Crystal, Symmetry, Case, Theory, "Resistivity times mean free path, ρλ (along c) [10⁻¹⁶ Ω m²]"
RuSi, P4/nmm, -, PBEsol, 27.90
BaAgAl, No. 129, using the BaAgSn cell parameters, PBEsol, 34.52